{"formula": "silanol-terminated SiO2 (α-cristobalite, (101) face) with 4.9 single ≡Si–OH sites per nm²", "case": "Hf atom (in C9H17HfN2O3; bonded to 2 N and C, and to 2 O of the surface) of the adsorbed product of the step O-Hf(C5H5)(NMe2)2* + O3 → O-Hf(NMe2)2(C5H5O3)* (earlier: HfCp(NMe2)3 binds at O-H and loses NMe2 as HNMe2), coverage 0.61 × 10¹⁴ cm⁻²", "xc": "PBEsol ΔSCF on r2SCAN+rVV10 geometries", "remark": "not checked against measurements; the product may have lower forms; less sure for a transition metal in a compound", "Hf 4f7/2 BE shift vs. Hf bound to 3 N and 5 C in CpHf(NMe2)3 vapor [eV]": 1.01}
{"formula": "(100) facet of HfF4", "case": "reaction Hf(CH3)* + 3 F* → Hf vacancy + HfF3(CH3)(g) at a top Hf atom (originally bonded to 6 F), 1.52 nm² surface cell", "xc": "ωB97M-V//r2SCAN+rVV10", "remark": "not checked against measurements", "energy to desorb the etch product [eV]": 3.63}
{"formula": "anatase TiO2", "sg": "I41/amd", "case": "N on O's site next to interstitial H, charge +1, spin 1/2, about Cs symmetry, nucleus: O with 3 Ti at 1.93 to 1.98 Å, 3.09 Å from the atom with the most spin", "xc": "r2SCAN on HSE06 geometries", "remark": "this charge is never the stable one", "nuclear quadrupole coupling constant of ¹⁷O [MHz]": 0.81, "local spin population from Voronoi analysis [electrons]": 0.008}
{"formula": "surface reaction CH3CHCH* → CH2CHCH* + H* on the Si-terminated IrSi(011) surface (axes b < a < c)", "xc": "harmonic transition-state theory on RPBE//rev-vdW-DF2", "log10(kf/s⁻¹) at 200 °C": 3.8, "log10(kf/s⁻¹) at 300 °C": 5.5, "log10(kf/s⁻¹) at 400 °C": 6.7, "log10(k_rev/s⁻¹) at 300 °C, per site at unit coverages": 4.6}